Calculated properties

## Nd2MoC2 (P42/mnm)
DFT (r2SCAN) results
shear modulus: 68.8 GPa
Young's modulus: 175 GPa
Poisson ratio: 0.27
density: 7.70 g/cm³
hydrostatic bulk modulus: 129 GPa
universal anisotropy index: 0.13

## AlCa2ScSe5 (Cmc2_1, no. 36)
DFT (r2SCAN) results
shear modulus: 24.8 GPa
Young's modulus: 62.9 GPa
Poisson ratio: 0.27
density: 4.17 g/cm³
hydrostatic bulk modulus: 43.5 GPa
universal anisotropy index: 0.88

## SrRuIrO<sub>6</sub> (P312, trigonal)
DFT (r2SCAN) results
shear modulus: 40.4 GPa
Young's modulus: 107 GPa
Poisson ratio: 0.33
density: 6.35 g/cm³
hydrostatic bulk modulus: 86.8 GPa
universal anisotropy index: 1.2

## polar Dion–Jacobson phase CsNdNb<sub>2</sub>O<sub>7</sub>
DFT (r2SCAN) results
shear modulus: 40.6 GPa
Young's modulus: 103 GPa
Poisson ratio: 0.27
density: 5.66 g/cm³
hydrostatic bulk modulus: 71.3 GPa
universal anisotropy index: 1.3

## Ti<sub>2</sub>TaNb<sub>2</sub>B<sub>6</sub> (Cmmm, orthorhombic)
DFT (r2SCAN) results
shear modulus: 222 GPa
Young's modulus: 520 GPa
Poisson ratio: 0.17
density: 7.64 g/cm³
hydrostatic bulk modulus: 264 GPa
universal anisotropy index: 0.09

## Fe2PdPt (P4/mmm)
DFT (r2SCAN) results
shear modulus: 81.0 GPa
Young's modulus: 214 GPa
Poisson ratio: 0.32
density: 12.4 g/cm³
hydrostatic bulk modulus: 199 GPa
universal anisotropy index: 0.90

## GaGeSb (P-3m1, trigonal)
r²SCAN+rVV10 results
shear modulus: 36.2 GPa
Young's modulus: 89.9 GPa
Poisson ratio: 0.24
density: 5.49 g/cm³
hydrostatic bulk modulus: 58.3 GPa
universal anisotropy index: 0.38

## Hf<sub>2</sub>V<sub>3</sub>P<sub>2</sub> (C2/m, monoclinic)
DFT (r2SCAN) results
shear modulus: 108 GPa
Young's modulus: 270 GPa
Poisson ratio: 0.25
density: 9.02 g/cm³
hydrostatic bulk modulus: 178 GPa
universal anisotropy index: 0.22